CSi7(11-20) slab in P3m1, #156, 7.3 Å thick | PBEsol | theoretical band gap 0.41 eV
Al5N3As2(1 0 0) slab in I-4m2, #119, 3.5 Å thick | PBE | theoretical band gap 0.22 eV